Computed values

amorphous In3GaZn2O8 capped with amorphous Al2O3, Al atom (bonded to 4 O at 1.73 to 1.85 Å; 2.1 Å from the defect's centre; 5.1 Å into the amorphous Al2O3 from the interface) at an O vacancy (charge +2; 5.2 Å into the amorphous Al2O3 from the interface) in a stack by HSE06 ΔSCF (remark: atoms' shifts narrowly missed their lab check; one small model of the interface; includes a wider rearrangement of the stack; the frozen core made Al's shifts 12% off in test molecules; not converged with the cell's size) => change in the same atom's Al 2p binding energy on introducing the defect 0.84 eV
amorphous HfO2 capacitor with Ti3AlC(001) electrodes, Al atom (bonded to 1 N at 1.84 Å and 7 Ti at 2.79 to 3.17 Å; bonded to the added N; in the electrode's outer plane) at N on O's site (1.6 Å into the amorphous HfO2 from the electrode's outer plane) in a stack by PBEsol ΔSCF on r²SCAN geometries (remark: atoms' shifts narrowly missed their lab check; one small model of the interface; the stack's own moments are left out; the frozen core made Al's shifts 12% off in test molecules) => Al 2p XPS chemical shift from the mean line of the electrode interior in the defect-free stack 0.28 eV, Al 2p binding energy shift due to initial-state effects, relative to the line averaged over the electrode interior before the defect is introduced 0.18 eV, Al 2p BE shift due to core-hole screening, relative to the mean line inside the electrode with the defect absent 0.10 eV
rhombohedral perovskite LaAlO3, H_i–Sr_La pair, charge 0, atom: Al with 6 O at 1.81 to 2.06 Å, 2.0 Å from the defect by r²SCAN ΔSCF (remark: such values missed their lab check, which had only other elements) => Al 2p XPS chemical shift relative to the defect-free host 0.24 eV, initial-state component of the aluminum 2p XPS chemical shift, referenced to the defect-free host 0.24 eV, core-hole screening component of the aluminum 2p XPS chemical shift vs. the defect-free crystal 0.00 eV